Computed values

* β-Si3N4 [P63/m], interstitial H next to interstitial H, charge -1, spin 1/2, about Cs symmetry, nucleus: Si with 4 N at 1.74 to 1.85 Å, with the most spin, mean of 2 alike: hybrid DFT (HSE06) (remark: this charge is never the stable one; the isotropic part lacks core polarization) isotropic HFCC of ²⁹Si -79.5 MHz, b(²⁹Si) (A∥ = a + 2b) -24.1 MHz
* diamond cubic Si [Fd-3m], Re on Si's site, charge +1, spin 1, about Td symmetry, nucleus: Si with 3 Si at 2.37 Å and 1 Re at 2.41 Å, 2.41 Å from the atom with the most spin, mean of 4 alike: r2SCAN on HSE06 geometries (remark: the isotropic part lacks core polarization) isotropic HFCC of ²⁹Si 25.8 MHz, b(²⁹Si) (A∥ = a + 2b) 0.89 MHz
* α-quartz SiO2 [P3221], interstitial Pt, charge +1, spin 1/2, about C2 symmetry, nucleus: Si with 4 O at 1.59 to 1.68 Å, 2.92 Å from the atom with the most spin, mean of 2 alike: DD-PBE0 on HSE06 geometries (remark: the isotropic part lacks core polarization) isotropic HFCC of ²⁹Si 1.27 MHz, b(²⁹Si) (A∥ = a + 2b) -0.49 MHz
* Si2N2O [Cmc21], N on O's site next to interstitial H, charge +1, spin 1/2, about Cs symmetry, nucleus: Si with 4 N at 1.70 to 1.78 Å, 1.78 Å from the atom with the most spin, mean of 2 alike: PBEsol on HSE06 geometries (remark: the isotropic part lacks core polarization) isotropic HFCC of ²⁹Si 18.5 MHz, b(²⁹Si) (A∥ = a + 2b) -0.13 MHz
* 4H-SiC, O-on-C substitution paired with a P-on-Si substitution, 4H polytype, charge +2, spin 1/2, on the hexagonal site of C and the quasi-cubic site of Si, about Cs symmetry, nucleus: Si with 4 C at 1.87 to 1.91 Å, 2.91 Å from the atom with the most spin: DD-PBE0 on HSE06 geometries (remark: the isotropic part lacks core polarization) isotropic HFCC of ²⁹Si -32.5 MHz, b(²⁹Si) (A∥ = a + 2b) -3.99 MHz
* HfSiO4 [I41/amd], vacancy of Si, charge +1, spin 3/2, about Cs symmetry, nucleus: Si with 4 O at 1.63 Å, 3.69 Å from the atom with the most spin: hybrid DFT (HSE06) (remark: this charge is never the stable one; a lower, rearranged state exists; the state is in doubt; the ground state is unsure; the isotropic part lacks core polarization) isotropic HFCC of ²⁹Si -7.82 MHz, b(²⁹Si) (A∥ = a + 2b) -0.98 MHz